Simulation summary

TiNbGe₄ (0 1 0) (No. 38), t_film = 7.4 Å
functional: r²SCAN
electronic density of states near the Fermi level (within about 0.2 eV): 0.459 states/eV per atom

LuOs2Si2 (I4/mmm), (100) surface, 6.2 Å film
functional: GGA-PBE
electronic density of states near the Fermi level (within about 0.2 eV): 0.765 states/eV per atom